## KMo3Te3 [P63/m], (0001) surface, 4.6 Å film
DFT (PBEsol) results
surface energy: 0.9 J/m²

## NiAgIn [P3m1], (11-20) surface, 4.4 Å film
DFT (PBEsol) results
surface energy: 1.0 J/m²